When MgIn2Se4 [R-3m, rhombohedral] (gap: G0W0, wavelength: 589, thickness: 500) is calculated with an independent-particle absorption spectrum (r2SCAN, shifted to G0W0's gap), the calculated optical absorption edge minus bandgap is 0.18 eV, the RI at 589 nm is 2.59 and the birefringence at a wavelength of 589 nm is 0.264.

When Cs3MgBr5 [I4/mcm, tetragonal] (gap: HSE06, wavelength: 589, thickness: 500) is calculated with an independent-particle absorption spectrum (r2SCAN+rVV10, shifted to HSE06's gap), the calculated optical absorption edge minus bandgap is 0.14 eV, the spread of the absorption onset energy E_onset between polarisations is 0.04 eV, the optical absorption coefficient α at 589 nm is 0.00 per μm, the theoretical maximum solar cell efficiency for a film 500 nm thick is 0.0 %, the RI at 589 nm is 1.72 and the birefringence at a wavelength of 589 nm is 0.003.

We ran an independent-particle absorption spectrum (r2SCAN+D4, shifted to HSE06's gap) on MoNICl2 [P-1, triclinic] (gap: HSE06, wavelength: 589, thickness: 500) and found that its calculated optical absorption edge minus bandgap is 0.00 eV, its spread of the absorption onset energy E_onset between polarisations is 0.13 eV, its optical absorption coefficient α at 589 nm is 27.07 per μm, its theoretical maximum solar cell efficiency for a film 500 nm thick is 31.5 %, its RI at 589 nm is 2.14 and its birefringence at a wavelength of 589 nm is 1.458.

When ZnBe4O5 [P21, monoclinic] (gap: HSE06, wavelength: 589, thickness: 500) is calculated with an independent-particle absorption spectrum (r2SCAN, shifted to HSE06's gap), the calculated optical absorption edge minus bandgap is 0.03 eV, the spread of the absorption onset energy E_onset between polarisations is 0.10 eV, the optical absorption coefficient α at 589 nm is 0.00 per μm, the theoretical maximum solar cell efficiency for a film 500 nm thick is 0.0 % and the Abbe value is 78.8.

We ran an independent-particle absorption spectrum (r2SCAN+rVV10, shifted to HSE06's gap) on PbICl [P4/nmm, tetragonal] (gap: HSE06, wavelength: 589, thickness: 500) and found that its calculated optical absorption edge minus bandgap is 0.10 eV, its spread of the absorption onset energy E_onset between polarisations is 0.13 eV, its optical absorption coefficient α at 589 nm is 0.00 per μm, its theoretical maximum solar cell efficiency for a film 500 nm thick is 1.0 %, its RI at 589 nm is 2.72 and its birefringence at a wavelength of 589 nm is 0.125.

We ran an independent-particle absorption spectrum (r2SCAN, shifted to HSE06's gap) on monoclinic GeAs (gap: HSE06, wavelength: 589, thickness: 500) and found that its calculated optical absorption edge minus bandgap is 0.24 eV, its spread of the absorption onset energy E_onset between polarisations is 0.52 eV, its optical absorption coefficient α at 589 nm is 17.84 per μm, its theoretical maximum solar cell efficiency for a film 500 nm thick is 21.1 %, its RI at 589 nm is 4.70 and its birefringence at a wavelength of 589 nm is 0.910.

We ran an independent-particle absorption spectrum (r2SCAN+D3, shifted to HSE06's gap) on ordered HgI1.5Br0.5 [Pmm2, orthorhombic] (gap: HSE06, wavelength: 589, thickness: 500) and found that its calculated optical absorption edge minus bandgap is 0.10 eV, its spread of the absorption onset energy E_onset between polarisations is 0.45 eV, its optical absorption coefficient α at 589 nm is 1.52 per μm and its theoretical maximum solar cell efficiency for a film 500 nm thick is 20.3 %.

We ran an independent-particle absorption spectrum (r2SCAN+U, shifted to HSE06's gap) on Li3Mn2O5 [P-1] (gap: HSE06, wavelength: 589, thickness: 500) and found that its calculated optical absorption edge minus bandgap is 0.46 eV, its spread of the absorption onset energy E_onset between polarisations is 0.28 eV, its optical absorption coefficient α at 589 nm is 0.00 per μm, its theoretical maximum solar cell efficiency for a film 500 nm thick is 12.0 %, its RI at 589 nm is 2.48 and its birefringence at a wavelength of 589 nm is 0.455.

When Na3PSe2S2 [P21212, orthorhombic] (gap: G0W0, wavelength: 365, thickness: 500) is calculated with an independent-particle absorption spectrum (r2SCAN, shifted to G0W0's gap), the calculated optical absorption edge minus bandgap is 0.97 eV, the RI at 365 nm is 2.21 and the birefringence at a wavelength of 365 nm is 0.030.

When Na2ZrWN4 [I-4, tetragonal] (gap: HSE06, wavelength: 589, thickness: 500) is calculated with an independent-particle absorption spectrum (r2SCAN, shifted to HSE06's gap), the calculated optical absorption edge minus bandgap is 0.12 eV, the spread of the absorption onset energy E_onset between polarisations is 0.00 eV, the optical absorption coefficient α at 589 nm is 0.00 per μm, the theoretical maximum solar cell efficiency for a film 500 nm thick is 0.3 %, the RI at 589 nm is 2.42 and the birefringence at a wavelength of 589 nm is 0.119.

When Ba3Er4O9 [R3] (gap: HSE06, wavelength: 589, thickness: 500) is calculated with an independent-particle absorption spectrum (PBE, shifted to HSE06's gap) (remark: 4f levels left out), the calculated optical absorption edge minus bandgap is 0.11 eV, the spread of the absorption onset energy E_onset between polarisations is 0.26 eV, the optical absorption coefficient α at 589 nm is 0.00 per μm, the theoretical maximum solar cell efficiency for a film 500 nm thick is 0.0 %, the RI at 589 nm is 2.01 and the birefringence at a wavelength of 589 nm is 0.025.

When Li3FeNbO5 [Cm, monoclinic] (gap: HSE06, wavelength: 589, thickness: 500) is calculated with an independent-particle absorption spectrum (r2SCAN+U, shifted to HSE06's gap), the calculated optical absorption edge minus bandgap is 1.01 eV, the optical absorption coefficient α at 589 nm is 0.00 per μm, the theoretical maximum solar cell efficiency for a film 500 nm thick is 6.4 %, the RI at 589 nm is 2.20 and the birefringence at a wavelength of 589 nm is 0.144.

We ran an independent-particle absorption spectrum (r2SCAN+rVV10, shifted to HSE06's gap) on Cs2Se2 [Pbam, orthorhombic] (gap: HSE06, wavelength: 480, thickness: 500) and found that its calculated optical absorption edge minus bandgap is 0.40 eV, its RI at 480 nm is 2.37 and its birefringence at a wavelength of 480 nm is 0.477.

We ran an independent-particle absorption spectrum (r2SCAN, shifted to HSE06's gap) on Ag7ZrF15 [Cm, monoclinic] (gap: HSE06, wavelength: 808, thickness: 500) and found that its calculated optical absorption edge minus bandgap is 0.06 eV, its RI at 808 nm is 2.52 and its birefringence at a wavelength of 808 nm is 2.324.

When ordered GeSe0.5S0.5 [Pmn21, orthorhombic] (gap: HSE06, wavelength: 589, thickness: 500) is calculated with an independent-particle absorption spectrum (r2SCAN+rVV10, shifted to HSE06's gap), the calculated optical absorption edge minus bandgap is 0.45 eV, the spread of the absorption onset energy E_onset between polarisations is 0.42 eV, the optical absorption coefficient α at 589 nm is 3.78 per μm, the theoretical maximum solar cell efficiency for a film 500 nm thick is 20.7 %, the RI at 589 nm is 4.13 and the birefringence at a wavelength of 589 nm is 0.161.

We ran an independent-particle absorption spectrum (r2SCAN, shifted to HSE06's gap) on Li3AuS2 [P42/mcm] (gap: HSE06, wavelength: 1550, thickness: 500) and found that its calculated optical absorption edge minus bandgap is 0.61 eV, its spread of the absorption onset energy E_onset between polarisations is 0.28 eV, its optical absorption coefficient α at 1550 nm is 0.00 per μm, its theoretical maximum solar cell efficiency for a film 500 nm thick is 1.6 %, its RI at 1550 nm is 2.26 and its birefringence at a wavelength of 1550 nm is 0.002.